Q: What does MACE-MPA-0 (machine-learned potential) give for rhombohedral YScAl2O6 (R32) (remark: doubtful: the cell and its end members may not have kept one structure)?
A: The ΔE_mix vs. R-3c YAlO3 and R-3c ScAlO3 is 14.75 meV/atom.